{"compound": "H_i near the interfaces of the HfO2/SiO2/Si(110) stack", "system": "1.8 Å into the amorphous SiO2 from interface 1, the upper (110) face of Si against SiO2, bonded to 1 O at charge +1, bonded to 1 Hf + 1 Si at charge -1", "method": "HSE06", "remark": "one site in one model; one charge is only metastable; the H stays a proton, with its electrons on the stack's own atoms; this method missed its lab check", "thermodynamic charge-state transition energy (+1/0) from the top of the silicon valence band [eV]": 1.32, "EC − Et (+1/0, Si) [eV]": -0.19, "Et − Ev (+1/0), a-SiO2 [eV]": 4.92, "E_CBM(a-SiO2) − ε(+1/0) [eV]": 2.55, "Et − Ev (+1/0), a-HfO2 [eV]": 4.17, "E_CBM(a-HfO2) − ε(+1/0) [eV]": 1.38}
{"compound": "interstitial H near the SiO2/Si(001) interface under 1.5% biaxial compressive strain", "system": "on the a-SiO2 side, 5.7 Å from interface 1, bonds: 1 O at charge +1, 1 Si at charge -1", "method": "r2SCAN", "remark": "one site in one model; one charge is only metastable; its depth differs with its charge; the same calculation in HSE06 missed its lab check", "thermodynamic charge-state transition energy (0/-1) from the top of the silicon valence band [eV]": -0.02}
{"compound": "N vacancy decorated with 2 H atoms in the interfacial region of Si3N4 on Si(001)", "system": "2.1 Å into the a-Si3N4 from interface 1", "method": "HISS", "remark": "one site in one model; one charge is only metastable; includes a wider rearrangement of the stack; the defect moves or rebonds away from this site; the same calculation in HSE06 missed its lab check", "thermodynamic charge-state transition energy (0/-1) from the top of the silicon valence band [eV]": -0.46}
{"compound": "V_O–F complex near the Si(001)/Si4O5N2 interface", "system": "1.5 Å into the a-Si4O5N2 from interface 1", "method": "HISS", "remark": "one site in one model; a metastable level in HSE06; the passivant doesn't stay bonded at the defect; its rebonding leaves an atom further out short of a bond; the same calculation in HSE06 missed its lab check", "thermodynamic charge-state transition energy (+1/0) from the top of the silicon valence band [eV]": 1.41, "thermodynamic charge-state transition energy (0/-1) from the top of the silicon valence band [eV]": 0.67}
{"compound": "H interstitial near the Si(001) interface with Al2O3", "system": "1.0 Å into amorphous Al2O3 from interface 2 (lower Si(001)/Al2O3 interface), bonded to 1 O at charge +1 and to 1 Si at charge -1", "method": "HISS", "remark": "one site in one model; one charge is only metastable; the glass itself may hold the carrier; its rebonding leaves an atom further out short of a bond; the same calculation in HSE06 missed its lab check", "thermodynamic charge-state transition energy (+1/0) from the top of the silicon valence band [eV]": 2.39}
{"compound": "V_N–O complex near the Si(001)/Si2N2O interface", "system": "in the silicon, 0.2 Å away from interface 1", "method": "TASK", "remark": "one site in one model; the same calculation in HSE06 missed its lab check", "thermodynamic charge-state transition energy (+1/0) from the top of the silicon valence band [eV]": 0.55}
{"compound": "Sb-substituted Si dangling-bond site (two Si and one O back-bonds) near the HfO2/Si(001) interface", "system": "bottom interface Si(001)/HfO2, no. 2, 0.6 Å on the Si side", "method": "HSE06", "remark": "one site in one model; a metastable level; this method missed its lab check", "thermodynamic charge-state transition energy (-1/-2) from the top of the silicon valence band [eV]": 1.10}
{"compound": "O vacancy near the interface of ZrO2 on SiO2 on Si(001)", "system": "within amorphous SiO2, 2.3 Å from interface 3 (second SiO2/ZrO2 boundary), 2 Si neighbours at the site", "method": "r2SCAN", "remark": "one site in one model; one charge is only metastable; not converged with the cell's size; the same calculation in HSE06 missed its lab check", "thermodynamic charge-state transition energy (+1/0) from the top of the silicon valence band [eV]": -1.22}